When hexagonal intermetallic Hf<sub>5</sub>Ga<sub>3</sub> in P6<sub>3</sub>/mcm (-2.4% biaxial strain in the (0001) plane) is calculated with DFT-r2SCAN, the lattice strain perpendicular to the (0001) planes is 1.476 %.

We ran DFT-r2SCAN on hexagonal intermetallic HfSn<sub>2</sub> in P6<sub>2</sub>22 (+1.2% biaxial strain in the (0001) plane) and found that its lattice strain perpendicular to the (0001) planes is -0.377 %.

When rhombohedral AsIn<sub>5</sub>P<sub>4</sub> in R3m (-1.5% biaxial strain in the (0001) plane) is calculated with DFT-PBE, the lattice strain perpendicular to the (0001) planes is 0.841 %.

When trigonal MgCd<sub>2</sub>Te<sub>3</sub> (magnesium cadmium telluride) in P3m1 (-1% biaxial strain in the (0001) plane) is calculated with DFT-PBEsol, the lattice strain perpendicular to the (0001) planes is 0.854 %.

When hexagonal ZrMoN<sub>2</sub> (zirconium molybdenum nitride) in P-6m2 (+0.5% biaxial strain in the (0001) plane) is calculated with DFT-PBEsol, the lattice strain perpendicular to the (0001) planes is -0.521 %.

We ran DFT (LDA) on hexagonal germanium dioxide (+2.4% biaxial strain in the (0001) plane) and found that its lattice strain perpendicular to the (0001) planes is -1.053 %.

When rhombohedral zinc orthotellurate in R3 (-3.6% biaxial strain in the (0001) plane) is calculated with DFT-PBEsol, the lattice strain perpendicular to the (0001) planes is 3.499 %.

When Li8GeO6 in R-3 (+1.6% biaxial strain in the (0001) plane) is calculated with DFT-PBEsol, the lattice strain perpendicular to the (0001) planes is -0.953 %.

We ran DFT-PBE on trigonal CaO<sub>8</sub>Sc<sub>2</sub>Si<sub>2</sub> in P-3c1 (-1.6% biaxial strain in the (0001) plane) and found that its lattice strain perpendicular to the (0001) planes is 1.714 %.

We ran DFT-PBEsol on rhombohedral InGa<sub>3</sub>P<sub>4</sub> (indium gallium phosphide) in R3m (-1.5% biaxial strain in the (0001) plane) and found that its lattice strain perpendicular to the (0001) planes is 0.752 %.

We ran DFT-r2SCAN on rhombohedral Sc<sub>2</sub>In<sub>2</sub>Al<sub>3</sub>N<sub>7</sub> (scandium indium aluminum nitride) in R3m (-2% biaxial strain in the (0001) plane) and found that its lattice strain perpendicular to the (0001) planes is 0.749 %.

When WMoSe4 in P-3m1 (+3% biaxial strain in the (0001) plane) is calculated with rev-vdW-DF2, the lattice strain perpendicular to the (0001) planes is -1.365 %.

We ran rVV10 on rhombohedral GeSb<sub>2</sub>SeTe<sub>3</sub> in R3m (-1% biaxial strain in the (0001) plane) and found that its lattice strain perpendicular to the (0001) planes is 1.145 %.

We ran DFT-PBE on trigonal Al<sub>5</sub>As<sub>5</sub>GaP in P3m1 (-0.75% biaxial strain in the (0001) plane) and found that its lattice strain perpendicular to the (0001) planes is 0.550 %.

We ran rev-vdW-DF2 on HfMoS3Te in P3m1 (-1% biaxial strain in the (0001) plane) and found that its lattice strain perpendicular to the (0001) planes is 0.267 %.

We ran DFT-PBEsol on rhombohedral Li<sub>2</sub>BiNbO<sub>6</sub> (lithium bismuth niobium oxide) in R3 (-0.5% biaxial strain in the (0001) plane) and found that its lattice strain perpendicular to the (0001) planes is 0.341 %.

We ran DFT-PBEsol on trigonal Hg<sub>3</sub>S<sub>5</sub>SeZn<sub>3</sub> in P3m1 (+1% biaxial strain in the (0001) plane) and found that its lattice strain perpendicular to the (0001) planes is -0.722 %.

We ran DFT-PBEsol on rhombohedral B<sub>3</sub>C<sub>3</sub>Ce in R3m (-1.5% biaxial strain in the (0001) plane) and found that its lattice strain perpendicular to the (0001) planes is 1.516 %.

When hexagonal MoSeTe in P6<sub>3</sub>mc (+0.8% biaxial strain in the (0001) plane) is calculated with PBE+D3(BJ), the lattice strain perpendicular to the (0001) planes is -0.342 %.

We ran DFT-r2SCAN on rhombohedral SrCu<sub>4</sub>As<sub>2</sub> (strontium copper arsenide) in R-3m (-2% biaxial strain in the (0001) plane) and found that its lattice strain perpendicular to the (0001) planes is 1.380 %.

We ran DFT-PBEsol on hexagonal PdRuSi (palladium ruthenium silicide) in P-62m (+1% biaxial strain in the (0001) plane) and found that its lattice strain perpendicular to the (0001) planes is -1.455 %.

When hexagonal intermetallic Ti<sub>7</sub>V in P-6m2 (+1% biaxial strain in the (0001) plane) is calculated with DFT-PBEsol, the lattice strain perpendicular to the (0001) planes is -1.077 %.

When rhombohedral Y<sub>2</sub>Sc<sub>2</sub>GaN<sub>5</sub> (yttrium scandium gallium nitride) in R3m (-1% biaxial strain in the (0001) plane) is calculated with DFT-PBEsol, the lattice strain perpendicular to the (0001) planes is 0.518 %.

We ran PBE+D3(BJ) on trigonal MoSTe in P3m1 (+0.8% biaxial strain in the (0001) plane) and found that its lattice strain perpendicular to the (0001) planes is -0.332 %.

We ran DFT-PBEsol on hexagonal silver aluminate in P6<sub>3</sub>/mmc (+1% biaxial strain in the (0001) plane) and found that its lattice strain perpendicular to the (0001) planes is -0.296 %.

When hexagonal SSeZn<sub>2</sub> in P6<sub>3</sub>mc (+2% biaxial strain in the (0001) plane) is calculated with DFT-PBE, the lattice strain perpendicular to the (0001) planes is -1.131 %.

When rhombohedral C<sub>2</sub>N<sub>5</sub>Ti<sub>6</sub>V in R3m (+1% biaxial strain in the (0001) plane) is calculated with DFT-PBEsol, the lattice strain perpendicular to the (0001) planes is -0.631 %.

We ran DFT-PBEsol on rhombohedral Sc<sub>3</sub>Al<sub>2</sub>N<sub>5</sub> (scandium aluminum nitride) in R-3m (-4.5% biaxial strain in the (0001) plane) and found that its lattice strain perpendicular to the (0001) planes is 1.792 %.

We ran DFT-PBE on Ba6GeN2Te in P-6m2 (+1% biaxial strain in the (0001) plane) and found that its lattice strain perpendicular to the (0001) planes is -0.138 %.

We ran DFT-PBEsol on TiTaAlC in P-3m1 (+1.5% biaxial strain in the (0001) plane) and found that its lattice strain perpendicular to the (0001) planes is -0.892 %.

We ran rev-vdW-DF2 on trigonal CrSSe in P3m1 (-1.5% biaxial strain in the (0001) plane) and found that its lattice strain perpendicular to the (0001) planes is 1.696 %.

When trigonal CaMn<sub>2</sub>As<sub>2</sub> (calcium manganese arsenide) in P-3m1 (+2% biaxial strain in the (0001) plane) is calculated with DFT-PBE, the lattice strain perpendicular to the (0001) planes is -1.026 %.